Relaxed structures from a DFT study of these cases:
- bis(acetylacetonato)dioxomolybdenum adsorbed on Si(100)-(2×1), with one H on each dimer atom
- the reaction MoO2(acac)2 → MoC10H14O5* + O* (MoO2(acac)2 = bis(acetylacetonato)dioxomolybdenum) on Si(100)-(2×1), with one H on each dimer atom
- the reaction Si-H* + MoO2(acac)2 → Si-(MoO2(acac)2·H)* (MoO2(acac)2 = bis(acetylacetonato)dioxomolybdenum) on Si(100)-(2×1), with one H on each dimer atom
- the reaction MoO2(acac)2 → MoO2(acac)* + acac* (opening one of the surface's Si-Si bonds; MoO2(acac)2 = bis(acetylacetonato)dioxomolybdenum) on Si(100)-(2×1), with one H on each dimer atom
- the reaction Si-H* + MoO2(acac)2 → Si-MoO2(acac)* + Hacac (MoO2(acac)2 = bis(acetylacetonato)dioxomolybdenum) on Si(100)-(2×1), with one H on each dimer atom

They can include metastable forms and reference structures, such as a clean host or a free molecule. Learned potentials proposed many of the starting structures, and made any amorphous part.

A slab (C10H62MoO6Si112), relaxed in r2SCAN+rVV10 with the first 64 atoms held:
191
Lattice="15.3747 0 0 0 15.3747 0 0 0 32.5" pbc="T T F"
H 1.14 0 6.006
H 2.704 0 6.006
H 4.983 0 6.006
H 6.548 0 6.006
H 8.827 0 6.006
H 10.392 0 6.006
H 12.67 0 6.006
H 14.235 0 6.006
H 1.136 3.844 6
H 2.707 3.844 6
H 4.98 3.844 6
H 6.551 3.844 6
H 8.824 3.844 6
H 10.394 3.844 6
H 12.668 3.844 6
H 14.238 3.844 6
H 1.14 7.687 6.006
H 2.704 7.687 6.006
H 4.983 7.687 6.006
H 6.548 7.687 6.006
H 8.827 7.687 6.006
H 10.392 7.687 6.006
H 12.67 7.687 6.006
H 14.235 7.687 6.006
H 1.136 11.531 6
H 2.707 11.531 6
H 4.98 11.531 6
H 6.551 11.531 6
H 8.824 11.531 6
H 10.394 11.531 6
H 12.668 11.531 6
H 14.238 11.531 6
Si 0 0 6.928
Si 3.844 0 6.928
Si 7.687 0 6.928
Si 11.531 0 6.928
Si 0 3.844 6.928
Si 3.844 3.844 6.928
Si 7.687 3.844 6.928
Si 11.531 3.844 6.928
Si 0 7.687 6.928
Si 3.844 7.687 6.928
Si 7.687 7.687 6.928
Si 11.531 7.687 6.928
Si 0 11.531 6.928
Si 3.844 11.531 6.928
Si 7.687 11.531 6.928
Si 11.531 11.531 6.928
Si 0 1.922 8.287
Si 3.844 1.922 8.287
Si 7.687 1.922 8.287
Si 11.531 1.922 8.287
Si 0 5.766 8.287
Si 3.844 5.766 8.287
Si 7.687 5.766 8.287
Si 11.531 5.766 8.287
Si 0 9.609 8.287
Si 3.844 9.609 8.287
Si 7.687 9.609 8.287
Si 11.531 9.609 8.287
Si 0 13.453 8.287
Si 3.844 13.453 8.287
Si 7.687 13.453 8.287
Si 11.531 13.453 8.287
Si 1.921 1.955 9.643
Si 5.766 1.953 9.646
Si 9.608 1.952 9.646
Si 13.454 1.955 9.642
Si 1.921 5.734 9.643
Si 5.766 5.732 9.645
Si 9.608 5.732 9.645
Si 13.454 5.734 9.643
Si 1.922 9.642 9.644
Si 5.766 9.645 9.646
Si 9.608 9.645 9.646
Si 13.453 9.642 9.643
Si 1.921 13.419 9.642
Si 5.767 13.422 9.647
Si 9.608 13.422 9.646
Si 13.454 13.419 9.641
Si 1.921 -0.001 10.913
Si 5.771 0.001 10.925
Si 9.603 -0.001 10.924
Si 13.455 -0.001 10.912
Si 1.922 7.687 10.919
Si 5.765 7.689 10.917
Si 9.608 7.688 10.918
Si 13.453 7.687 10.918
Si 1.92 3.845 11.082
Si 5.768 3.842 11.087
Si 9.606 3.843 11.086
Si 13.454 3.845 11.082
Si 1.923 11.53 11.085
Si 5.767 11.534 11.09
Si 9.605 11.534 11.089
Si 13.454 11.53 11.084
Si 0 0 12.231
Si 0 7.687 12.235
Si 3.844 7.688 12.236
Si 7.685 7.691 12.234
Si 11.53 7.688 12.233
Si 3.841 15.37 12.227
Si 11.535 15.371 12.223
Si 7.688 0.001 12.256
Si -0.001 3.842 12.485
Si 3.841 3.842 12.48
Si 7.688 3.833 12.495
Si 11.533 3.842 12.479
Si 0 11.532 12.486
Si 3.843 11.535 12.487
Si 7.686 11.547 12.5
Si 11.532 11.534 12.483
Si 0 1.812 13.727
Si 3.846 1.811 13.71
Si 11.528 1.81 13.709
Si 0 5.873 13.727
Si 3.843 5.871 13.725
Si 7.685 5.872 13.722
Si 11.531 5.871 13.723
Si 0 9.501 13.727
Si 3.844 9.502 13.727
Si 7.684 9.506 13.726
Si 11.531 9.504 13.723
Si 0.003 13.564 13.725
Si 3.852 13.564 13.727
Si 11.524 13.563 13.72
Si 7.69 1.812 13.757
Si 7.684 13.571 13.763
Si 1.928 1.204 14.936
Si 13.446 1.204 14.935
Si 1.922 6.483 14.945
Si 5.765 6.483 14.942
Si 9.607 6.491 14.933
Si 13.451 6.484 14.944
Si 1.922 8.892 14.946
Si 5.765 8.893 14.948
Si 9.608 8.898 14.941
Si 13.451 8.892 14.944
Si 1.927 14.17 14.941
Si 13.45 14.17 14.933
Si 5.75 1.203 14.951
Si 9.628 1.204 14.958
Si 5.752 14.172 14.981
Si 9.621 14.173 14.968
H 1.93 1.742 16.331
H 13.438 1.735 16.334
H 5.679 1.792 16.315
H 9.715 1.777 16.327
H 1.923 5.947 16.34
H 5.768 5.945 16.339
H 13.449 5.949 16.34
H 9.601 5.966 16.332
H 1.921 9.423 16.342
H 5.765 9.422 16.345
H 9.611 9.423 16.34
H 13.45 9.425 16.34
H 1.922 13.641 16.338
H 9.672 13.612 16.346
H 13.454 13.636 16.33
H 5.698 13.613 16.361
O 7.649 0.1 17.024
H 10.361 3.778 17.621
H 4.276 2.905 17.973
H 11.936 14.488 18.331
H 7.252 4.595 18.416
C 7.376 3.533 18.573
C 9.864 3.936 18.583
H 4.918 4.457 18.565
Mo 7.579 0.038 18.731
C 8.687 3.013 18.665
C 4.88 3.385 18.746
H 9.584 4.984 18.663
O 8.939 1.79 18.818
C 6.24 2.771 18.757
H 11.386 12.905 18.837
O 9.351 14.482 18.876
O 6.237 1.493 18.983
O 6.535 14.135 19.09
C 11.593 13.914 19.196
H 10.582 3.672 19.36
H 4.389 3.187 19.701
C 10.335 14.532 19.708
H 12.378 13.889 19.948
O 7.991 0.344 20.849
C 10.258 15.094 20.969
C 9.068 0.254 21.499
H 11.139 15.068 21.594
C 9.032 0.739 22.917
H 8.726 1.786 22.926
H 9.99 0.633 23.419
H 8.269 0.181 23.463

A slab (C10H62MoO6Si112, net moment 2 μB), relaxed in r2SCAN+rVV10 with the first 64 atoms held:
191
Lattice="15.3747 0 0 0 15.3747 0 0 0 32.5" pbc="T T F"
H 1.14 0 6.006
H 2.704 0 6.006
H 4.983 0 6.006
H 6.548 0 6.006
H 8.827 0 6.006
H 10.392 0 6.006
H 12.67 0 6.006
H 14.235 0 6.006
H 1.136 3.844 6
H 2.707 3.844 6
H 4.98 3.844 6
H 6.551 3.844 6
H 8.824 3.844 6
H 10.394 3.844 6
H 12.668 3.844 6
H 14.238 3.844 6
H 1.14 7.687 6.006
H 2.704 7.687 6.006
H 4.983 7.687 6.006
H 6.548 7.687 6.006
H 8.827 7.687 6.006
H 10.392 7.687 6.006
H 12.67 7.687 6.006
H 14.235 7.687 6.006
H 1.136 11.531 6
H 2.707 11.531 6
H 4.98 11.531 6
H 6.551 11.531 6
H 8.824 11.531 6
H 10.394 11.531 6
H 12.668 11.531 6
H 14.238 11.531 6
Si 0 0 6.928
Si 3.844 0 6.928
Si 7.687 0 6.928
Si 11.531 0 6.928
Si 0 3.844 6.928
Si 3.844 3.844 6.928
Si 7.687 3.844 6.928
Si 11.531 3.844 6.928
Si 0 7.687 6.928
Si 3.844 7.687 6.928
Si 7.687 7.687 6.928
Si 11.531 7.687 6.928
Si 0 11.531 6.928
Si 3.844 11.531 6.928
Si 7.687 11.531 6.928
Si 11.531 11.531 6.928
Si 0 1.922 8.287
Si 3.844 1.922 8.287
Si 7.687 1.922 8.287
Si 11.531 1.922 8.287
Si 0 5.766 8.287
Si 3.844 5.766 8.287
Si 7.687 5.766 8.287
Si 11.531 5.766 8.287
Si 0 9.609 8.287
Si 3.844 9.609 8.287
Si 7.687 9.609 8.287
Si 11.531 9.609 8.287
Si 0 13.453 8.287
Si 3.844 13.453 8.287
Si 7.687 13.453 8.287
Si 11.531 13.453 8.287
Si 1.921 1.956 9.644
Si 5.766 1.957 9.644
Si 9.608 1.953 9.646
Si 13.453 1.955 9.644
Si 1.922 5.732 9.645
Si 5.766 5.733 9.645
Si 9.609 5.732 9.645
Si 13.453 5.732 9.644
Si 1.921 9.641 9.642
Si 5.766 9.643 9.644
Si 9.61 9.641 9.643
Si 13.453 9.643 9.644
Si 1.922 13.422 9.645
Si 5.765 13.421 9.644
Si 9.609 13.42 9.645
Si 13.453 13.421 9.644
Si 1.923 0.004 10.919
Si 5.765 0.002 10.916
Si 13.454 0 10.918
Si 1.924 7.688 10.918
Si 5.767 7.688 10.919
Si 9.608 7.687 10.919
Si 13.453 7.687 10.917
Si 9.602 15.373 10.923
Si 1.925 3.844 11.089
Si 5.766 3.845 11.088
Si 9.607 3.843 11.087
Si 13.453 3.844 11.086
Si 1.921 11.529 11.08
Si 5.767 11.531 11.084
Si 9.609 11.529 11.082
Si 13.453 11.532 11.085
Si 0.001 0.001 12.235
Si 3.846 0.012 12.233
Si 7.679 -0.001 12.241
Si 11.53 -0.001 12.231
Si 0 7.687 12.232
Si 3.846 7.691 12.236
Si 7.687 7.689 12.238
Si 11.531 7.687 12.233
Si 0.001 3.842 12.488
Si 3.846 3.842 12.494
Si 7.687 3.842 12.492
Si 11.531 3.844 12.486
Si 0.001 11.534 12.485
Si 3.84 11.532 12.478
Si 7.691 11.532 12.484
Si 11.53 11.533 12.485
Si 0.003 1.812 13.731
Si 3.861 1.814 13.742
Si 7.671 1.811 13.735
Si 11.53 1.812 13.725
Si 0.001 5.874 13.726
Si 3.848 5.877 13.728
Si 7.685 5.876 13.73
Si 11.531 5.875 13.728
Si 0 9.502 13.722
Si 3.848 9.507 13.726
Si 7.685 9.505 13.729
Si 11.533 9.502 13.724
Si 0.003 13.563 13.73
Si 3.847 13.563 13.704
Si 7.681 13.554 13.73
Si 11.529 13.563 13.727
Si 1.93 1.203 14.946
Si 9.604 1.205 14.937
Si 13.452 1.204 14.945
Si 1.924 6.483 14.943
Si 9.609 6.485 14.947
Si 13.454 6.484 14.945
Si 1.924 8.89 14.935
Si 9.611 8.894 14.942
Si 13.454 8.892 14.943
Si 1.933 14.17 14.936
Si 9.605 14.17 14.943
Si 13.452 14.17 14.943
Si 5.769 1.188 14.977
Si 5.766 6.492 14.951
Si 5.765 8.902 14.955
Si 5.755 14.129 14.969
H 1.922 1.725 16.347
H 13.449 1.735 16.342
H 9.614 1.755 16.326
H 1.921 5.955 16.341
H 5.765 5.955 16.345
H 9.611 5.955 16.344
H 13.454 5.952 16.341
H 1.917 9.421 16.33
H 5.763 9.442 16.348
H 9.622 9.432 16.337
H 13.455 9.428 16.338
H 1.938 13.641 16.335
H 9.618 13.627 16.335
H 13.451 13.636 16.34
H 5.779 1.746 16.359
O 5.669 13.424 16.426
H 3.419 15.151 17.964
H 1.219 11.717 18.149
H 9.475 0.33 18.162
H 7.84 9.711 18.211
O 3.627 12.555 18.294
Mo 5.37 13.63 18.32
O 4.334 15.234 18.262
H 2.169 10.281 18.476
O 7.169 14.573 18.502
O 6.384 11.856 18.632
C 1.809 11.214 18.917
C 7.618 11.691 18.934
C 8.294 14.085 18.864
C 8.033 10.266 19.132
C 8.547 12.723 19.073
C 9.386 15.089 19.058
C 2.988 12.059 19.283
H 9.558 12.447 19.338
H 10.343 14.622 19.276
H 9.083 10.168 19.398
H 1.184 10.98 19.776
H 9.113 0.383 19.878
H 7.411 9.815 19.908
O 5.255 13.606 20.378
C 3.326 12.243 20.631
C 4.408 12.984 21.109
H 2.687 11.772 21.364
C 4.643 13.103 22.583
H 5.642 12.729 22.816
H 4.627 14.158 22.862
H 3.906 12.56 23.169

A slab (C10H62MoO6Si112, net moment 2 μB), relaxed in r2SCAN+rVV10 with the first 64 atoms held:
191
Lattice="15.3747 0 0 0 15.3747 0 0 0 32.5" pbc="T T F"
H 1.14 0 6.006
H 2.704 0 6.006
H 4.983 0 6.006
H 6.548 0 6.006
H 8.827 0 6.006
H 10.392 0 6.006
H 12.67 0 6.006
H 14.235 0 6.006
H 1.136 3.844 6
H 2.707 3.844 6
H 4.98 3.844 6
H 6.551 3.844 6
H 8.824 3.844 6
H 10.394 3.844 6
H 12.668 3.844 6
H 14.238 3.844 6
H 1.14 7.687 6.006
H 2.704 7.687 6.006
H 4.983 7.687 6.006
H 6.548 7.687 6.006
H 8.827 7.687 6.006
H 10.392 7.687 6.006
H 12.67 7.687 6.006
H 14.235 7.687 6.006
H 1.136 11.531 6
H 2.707 11.531 6
H 4.98 11.531 6
H 6.551 11.531 6
H 8.824 11.531 6
H 10.394 11.531 6
H 12.668 11.531 6
H 14.238 11.531 6
Si 0 0 6.928
Si 3.844 0 6.928
Si 7.687 0 6.928
Si 11.531 0 6.928
Si 0 3.844 6.928
Si 3.844 3.844 6.928
Si 7.687 3.844 6.928
Si 11.531 3.844 6.928
Si 0 7.687 6.928
Si 3.844 7.687 6.928
Si 7.687 7.687 6.928
Si 11.531 7.687 6.928
Si 0 11.531 6.928
Si 3.844 11.531 6.928
Si 7.687 11.531 6.928
Si 11.531 11.531 6.928
Si 0 1.922 8.287
Si 3.844 1.922 8.287
Si 7.687 1.922 8.287
Si 11.531 1.922 8.287
Si 0 5.766 8.287
Si 3.844 5.766 8.287
Si 7.687 5.766 8.287
Si 11.531 5.766 8.287
Si 0 9.609 8.287
Si 3.844 9.609 8.287
Si 7.687 9.609 8.287
Si 11.531 9.609 8.287
Si 0 13.453 8.287
Si 3.844 13.453 8.287
Si 7.687 13.453 8.287
Si 11.531 13.453 8.287
Si 1.922 1.955 9.645
Si 5.766 1.957 9.645
Si 9.608 1.954 9.645
Si 13.453 1.956 9.643
Si 1.922 5.732 9.645
Si 5.765 5.732 9.647
Si 9.609 5.731 9.644
Si 13.453 5.731 9.645
Si 1.921 9.641 9.643
Si 5.766 9.642 9.644
Si 9.61 9.641 9.642
Si 13.453 9.641 9.643
Si 1.922 13.421 9.644
Si 5.766 13.422 9.645
Si 9.608 13.421 9.644
Si 13.453 13.42 9.643
Si 1.925 0.001 10.919
Si 5.765 0.003 10.919
Si 9.602 0 10.922
Si 13.454 0.001 10.915
Si 1.924 7.688 10.919
Si 5.765 7.688 10.919
Si 9.609 7.686 10.918
Si 13.453 7.686 10.918
Si 1.924 3.844 11.088
Si 5.765 3.844 11.091
Si 9.607 3.844 11.088
Si 13.454 3.843 11.088
Si 1.922 11.529 11.081
Si 5.766 11.531 11.084
Si 9.609 11.529 11.081
Si 13.453 11.53 11.081
Si 0 0.002 12.232
Si 3.846 0.008 12.238
Si 7.68 0.004 12.243
Si 11.532 0 12.227
Si 0 7.686 12.233
Si 3.845 7.692 12.238
Si 7.688 7.689 12.235
Si 11.53 7.687 12.234
Si 0.002 3.841 12.491
Si 3.842 3.843 12.495
Si 7.688 3.842 12.494
Si 11.53 3.842 12.488
Si 0 11.531 12.481
Si 3.842 11.533 12.481
Si 7.69 11.533 12.481
Si 11.531 11.53 12.48
Si 0.006 1.809 13.733
Si 3.85 1.814 13.74
Si 7.677 1.815 13.742
Si 11.531 1.809 13.725
Si 0.001 5.875 13.729
Si 3.845 5.878 13.731
Si 7.686 5.877 13.729
Si 11.531 5.874 13.728
Si -0.001 9.502 13.722
Si 3.846 9.508 13.729
Si 7.688 9.505 13.723
Si 11.531 9.502 13.725
Si 0 13.561 13.72
Si 3.851 13.56 13.717
Si 7.68 13.556 13.725
Si 11.532 13.561 13.716
Si 9.61 1.194 14.941
Si 13.453 1.2 14.944
Si 1.923 6.489 14.949
Si 5.766 6.495 14.95
Si 9.609 6.486 14.946
Si 13.453 6.485 14.946
Si 1.921 8.897 14.942
Si 5.77 8.905 14.949
Si 9.608 8.895 14.943
Si 13.453 8.893 14.943
Si 1.925 14.163 14.932
Si 9.609 14.16 14.931
Si 13.452 14.167 14.939
Si 1.927 1.197 14.958
Si 5.763 1.197 14.968
Si 5.763 14.14 14.976
H 9.633 1.721 16.339
H 13.448 1.731 16.341
H 1.922 5.959 16.346
H 5.766 5.961 16.346
H 9.61 5.954 16.343
H 13.452 5.953 16.342
H 1.909 9.437 16.334
H 9.609 9.429 16.34
H 13.451 9.429 16.338
H 5.784 9.45 16.339
H 1.892 13.593 16.315
H 9.63 13.62 16.321
H 13.45 13.629 16.334
H 1.917 1.723 16.355
H 5.755 1.753 16.352
O 5.721 13.44 16.436
H 7.771 2.09 18.112
H 9.691 11.564 18.05
H 3.01 13.884 18.059
H 4.4 9.078 18.282
Mo 5.466 13.507 18.346
O 4.55 11.677 18.39
O 3.77 14.376 18.395
O 6.499 15.258 18.455
O 7.298 12.545 18.559
H 2.807 9.699 18.663
C 7.715 0.079 18.796
C 8.43 13.071 18.844
C 8.093 1.515 18.982
C 9.559 12.098 18.995
C 8.662 14.441 18.994
H 9.161 1.647 19.136
C 3.812 9.556 19.067
H 9.669 14.749 19.238
H 10.494 12.58 19.269
C 4.408 10.891 19.388
H 9.293 11.35 19.744
H 7.55 1.912 19.844
H 3.761 8.905 19.937
O 5.532 13.43 20.402
C 4.751 11.206 20.71
C 5.27 12.424 21.151
H 4.573 10.446 21.457
C 5.556 12.636 22.606
H 6.614 12.875 22.73
H 4.993 13.503 22.958
H 5.306 11.769 23.212

A slab (C10H62MoO6Si112, net moment 2 μB), relaxed in r2SCAN+rVV10 with the first 64 atoms held:
191
Lattice="15.3747 0 0 0 15.3747 0 0 0 32.5" pbc="T T F"
H 1.14 0 6.006
H 2.704 0 6.006
H 4.983 0 6.006
H 6.548 0 6.006
H 8.827 0 6.006
H 10.392 0 6.006
H 12.67 0 6.006
H 14.235 0 6.006
H 1.136 3.844 6
H 2.707 3.844 6
H 4.98 3.844 6
H 6.551 3.844 6
H 8.824 3.844 6
H 10.394 3.844 6
H 12.668 3.844 6
H 14.238 3.844 6
H 1.14 7.687 6.006
H 2.704 7.687 6.006
H 4.983 7.687 6.006
H 6.548 7.687 6.006
H 8.827 7.687 6.006
H 10.392 7.687 6.006
H 12.67 7.687 6.006
H 14.235 7.687 6.006
H 1.136 11.531 6
H 2.707 11.531 6
H 4.98 11.531 6
H 6.551 11.531 6
H 8.824 11.531 6
H 10.394 11.531 6
H 12.668 11.531 6
H 14.238 11.531 6
Si 0 0 6.928
Si 3.844 0 6.928
Si 7.687 0 6.928
Si 11.531 0 6.928
Si 0 3.844 6.928
Si 3.844 3.844 6.928
Si 7.687 3.844 6.928
Si 11.531 3.844 6.928
Si 0 7.687 6.928
Si 3.844 7.687 6.928
Si 7.687 7.687 6.928
Si 11.531 7.687 6.928
Si 0 11.531 6.928
Si 3.844 11.531 6.928
Si 7.687 11.531 6.928
Si 11.531 11.531 6.928
Si 0 1.922 8.287
Si 3.844 1.922 8.287
Si 7.687 1.922 8.287
Si 11.531 1.922 8.287
Si 0 5.766 8.287
Si 3.844 5.766 8.287
Si 7.687 5.766 8.287
Si 11.531 5.766 8.287
Si 0 9.609 8.287
Si 3.844 9.609 8.287
Si 7.687 9.609 8.287
Si 11.531 9.609 8.287
Si 0 13.453 8.287
Si 3.844 13.453 8.287
Si 7.687 13.453 8.287
Si 11.531 13.453 8.287
Si 1.922 1.955 9.645
Si 5.766 1.956 9.645
Si 9.608 1.953 9.646
Si 13.453 1.956 9.643
Si 1.922 5.733 9.645
Si 5.765 5.732 9.646
Si 9.609 5.731 9.644
Si 13.453 5.731 9.645
Si 1.921 9.641 9.643
Si 5.766 9.642 9.644
Si 9.609 9.641 9.642
Si 13.453 9.641 9.643
Si 1.922 13.421 9.644
Si 5.766 13.421 9.645
Si 9.608 13.421 9.644
Si 13.453 13.42 9.643
Si 1.924 0.001 10.919
Si 5.765 0.002 10.918
Si 9.602 0 10.923
Si 13.456 0.002 10.915
Si 1.924 7.688 10.919
Si 5.765 7.688 10.919
Si 9.609 7.686 10.917
Si 13.453 7.687 10.918
Si 1.923 3.844 11.087
Si 5.765 3.844 11.09
Si 9.607 3.843 11.087
Si 13.454 3.843 11.088
Si 1.922 11.529 11.082
Si 5.765 11.531 11.084
Si 9.609 11.529 11.081
Si 13.454 11.53 11.082
Si 0.001 0 12.234
Si 3.846 0.004 12.234
Si 7.679 0.002 12.244
Si 11.532 0.001 12.226
Si 0 7.686 12.233
Si 3.845 7.692 12.238
Si 7.688 7.688 12.234
Si 11.531 7.687 12.234
Si 0.002 3.841 12.491
Si 3.842 3.844 12.493
Si 7.688 3.842 12.493
Si 11.53 3.842 12.488
Si 0 11.534 12.483
Si 3.841 11.534 12.482
Si 7.689 11.532 12.481
Si 11.532 11.53 12.479
Si 0.006 1.809 13.733
Si 3.847 1.813 13.733
Si 7.678 1.815 13.742
Si 11.532 1.81 13.725
Si 0.001 5.874 13.728
Si 3.845 5.878 13.73
Si 7.686 5.877 13.729
Si 11.531 5.874 13.728
Si -0.001 9.503 13.721
Si 3.846 9.509 13.73
Si 7.688 9.504 13.723
Si 11.532 9.502 13.725
Si 0.006 13.562 13.726
Si 3.843 13.561 13.717
Si 7.679 13.554 13.728
Si 11.535 13.561 13.713
Si 9.61 1.193 14.942
Si 13.453 1.199 14.944
Si 1.922 6.489 14.947
Si 5.766 6.495 14.949
Si 9.609 6.487 14.946
Si 13.453 6.485 14.945
Si 1.921 8.898 14.942
Si 5.769 8.905 14.948
Si 9.608 8.895 14.943
Si 13.454 8.893 14.943
Si 9.612 14.16 14.926
Si 13.453 14.165 14.939
Si 1.928 1.19 14.952
Si 5.76 1.193 14.957
Si 5.758 14.135 14.973
Si 1.927 14.155 14.954
H 1.925 1.731 16.346
H 9.63 1.716 16.342
H 13.448 1.73 16.341
H 5.743 1.752 16.343
H 1.922 5.958 16.344
H 5.766 5.96 16.345
H 9.61 5.954 16.342
H 13.453 5.953 16.341
H 1.907 9.437 16.334
H 9.608 9.429 16.34
H 13.454 9.428 16.338
H 5.785 9.45 16.338
H 1.919 13.609 16.34
H 9.639 13.618 16.314
H 13.444 13.63 16.334
O 5.707 13.441 16.44
H 7.584 2.167 18.022
H 9.684 11.652 18.042
H 4.436 9.002 18.276
Mo 5.446 13.465 18.343
O 4.592 11.605 18.376
O 3.707 14.246 18.438
O 7.326 12.6 18.543
O 6.351 15.289 18.49
H 2.842 9.639 18.623
H 3.69 15.182 18.675
C 7.577 0.172 18.754
C 8.432 13.201 18.771
C 7.892 1.626 18.919
C 9.621 12.303 18.917
C 8.587 14.587 18.889
C 3.836 9.49 19.048
H 10.551 12.854 19.029
H 8.949 1.803 19.103
H 9.586 14.954 19.081
C 4.434 10.824 19.371
H 7.306 2.026 19.75
H 9.474 11.654 19.783
H 3.764 8.845 19.92
O 5.549 13.365 20.4
C 4.763 11.14 20.699
C 5.277 12.356 21.144
H 4.575 10.381 21.445
C 5.544 12.569 22.603
H 6.594 12.835 22.739
H 4.954 13.418 22.953
H 5.309 11.693 23.202

A slab (C10H62MoO6Si112), relaxed in r2SCAN+rVV10 with the first 64 atoms held:
191
Lattice="15.3747 0 0 0 15.3747 0 0 0 32.5" pbc="T T F"
H 1.14 0 6.005
H 2.704 0 6.005
H 4.983 0 6.005
H 6.548 0 6.005
H 8.827 0 6.005
H 10.392 0 6.005
H 12.671 0 6.005
H 14.235 0 6.005
H 1.137 3.844 6
H 2.707 3.844 6
H 4.98 3.844 6
H 6.551 3.844 6
H 8.824 3.844 6
H 10.395 3.844 6
H 12.668 3.844 6
H 14.238 3.844 6
H 1.14 7.687 6.005
H 2.704 7.687 6.005
H 4.983 7.687 6.005
H 6.548 7.687 6.005
H 8.827 7.687 6.005
H 10.392 7.687 6.005
H 12.671 7.687 6.005
H 14.235 7.687 6.005
H 1.137 11.531 6
H 2.707 11.531 6
H 4.98 11.531 6
H 6.551 11.531 6
H 8.824 11.531 6
H 10.395 11.531 6
H 12.668 11.531 6
H 14.238 11.531 6
Si 0 0 6.928
Si 3.844 0 6.928
Si 7.687 0 6.928
Si 11.531 0 6.928
Si 0 3.844 6.928
Si 3.844 3.844 6.928
Si 7.687 3.844 6.928
Si 11.531 3.844 6.928
Si 0 7.687 6.928
Si 3.844 7.687 6.928
Si 7.687 7.687 6.928
Si 11.531 7.687 6.928
Si 0 11.531 6.928
Si 3.844 11.531 6.928
Si 7.687 11.531 6.928
Si 11.531 11.531 6.928
Si 0 1.922 8.287
Si 3.844 1.922 8.287
Si 7.687 1.922 8.287
Si 11.531 1.922 8.287
Si 0 5.766 8.287
Si 3.844 5.766 8.287
Si 7.687 5.766 8.287
Si 11.531 5.766 8.287
Si 0 9.609 8.287
Si 3.844 9.609 8.287
Si 7.687 9.609 8.287
Si 11.531 9.609 8.287
Si 0 13.453 8.287
Si 3.844 13.453 8.287
Si 7.687 13.453 8.287
Si 11.531 13.453 8.287
Si 1.926 1.948 9.633
Si 9.606 1.95 9.637
Si 5.766 1.955 9.642
Si 13.451 1.954 9.643
Si 1.92 5.744 9.648
Si 5.765 5.733 9.643
Si 9.612 5.743 9.649
Si 13.452 5.731 9.644
Si 5.765 9.644 9.643
Si 13.452 9.648 9.643
Si 1.925 13.422 9.638
Si 5.765 13.419 9.645
Si 9.605 13.426 9.637
Si 13.453 13.423 9.645
Si 1.918 9.631 9.653
Si 9.616 9.626 9.658
Si 1.922 -0.002 10.913
Si 5.765 0.001 10.916
Si 9.609 0.001 10.917
Si 13.45 0.001 10.922
Si 5.767 7.69 10.915
Si 13.461 7.692 10.912
Si 1.891 7.686 10.957
Si 9.651 7.678 10.969
Si 1.935 3.837 11.056
Si 5.766 3.843 11.082
Si 9.597 3.84 11.063
Si 13.457 3.841 11.082
Si 1.928 11.536 11.073
Si 5.762 11.53 11.09
Si 9.595 11.539 11.068
Si 13.451 11.535 11.087
Si 3.843 0.001 12.23
Si 7.687 0.001 12.232
Si 11.527 0.003 12.239
Si 3.842 7.687 12.233
Si 7.692 7.69 12.234
Si 0.003 15.372 12.232
Si 11.604 7.677 12.303
Si 15.325 7.667 12.29
Si 0.032 3.856 12.445
Si 3.843 3.844 12.475
Si 7.687 3.847 12.479
Si 11.508 3.846 12.455
Si 0.014 11.544 12.473
Si 3.838 11.527 12.491
Si 7.685 11.534 12.489
Si 11.507 11.56 12.463
Si 0.007 1.832 13.694
Si 3.841 1.816 13.721
Si 7.685 1.818 13.721
Si 11.521 1.834 13.712
Si 15.302 5.831 13.747
Si 3.839 5.871 13.72
Si 7.684 5.877 13.721
Si 0.022 9.523 13.728
Si 3.836 9.493 13.736
Si 7.683 9.501 13.73
Si 11.489 9.55 13.72
Si 3.841 13.564 13.724
Si 7.69 13.566 13.729
Si 11.526 13.569 13.74
Si 15.369 13.564 13.734
Si 11.55 5.831 13.764
Si 1.913 1.212 14.933
Si 5.763 1.208 14.939
Si 9.607 1.21 14.937
Si 13.456 1.234 14.904
Si 1.892 6.445 14.908
Si 5.76 6.477 14.94
Si 9.604 6.48 14.944
Si 5.762 8.885 14.947
Si 1.92 14.177 14.94
Si 5.763 14.174 14.941
Si 13.45 14.216 14.935
Si 1.92 8.86 14.96
Si 9.596 8.891 14.961
Si 13.435 9.622 15.016
Si 9.606 14.177 14.958
H 13.822 3.914 15.186
Si 13.391 5.346 15.19
H 14.034 11.425 15.627
H 1.911 1.747 16.33
H 5.763 1.741 16.335
H 9.598 1.75 16.332
H 13.462 1.728 16.317
H 1.939 5.91 16.306
H 5.764 5.941 16.336
H 9.547 5.975 16.348
H 5.765 9.416 16.344
H 1.934 13.643 16.335
H 5.761 13.644 16.339
O 14.099 6.342 16.427
H 1.919 9.386 16.361
H 9.595 9.417 16.357
H 9.593 13.659 16.356
H 13.455 13.802 16.363
O 12.082 4.78 16.452
O 13.359 9.002 16.543
O 11.676 11.654 16.99
Mo 13.178 10.933 17.064
C 12.285 4.603 17.699
C 14.144 6.15 17.715
O 14.688 12.167 17.816
H 0.685 7.03 17.936
H 11.436 2.701 18.038
H 10.297 4.028 18.142
H 14.691 8.058 18.347
C 11.311 3.724 18.404
C 13.343 5.229 18.368
C 15.087 7.041 18.431
H 1.571 13.227 18.741
H 0.248 14.372 18.727
O 13.311 10.014 18.936
C 15.04 12.355 19.033
C 0.628 13.482 19.231
H 13.457 5.097 19.434
H 11.443 3.74 19.484
H 15.192 6.763 19.477
C 13.792 10.474 20.025
C 14.613 11.598 20.126
H 0.813 13.692 20.281
H 13.673 8.64 21.085
H 14.978 11.873 21.105
C 13.43 9.691 21.249
H 12.348 9.746 21.393
H 13.933 10.055 22.142
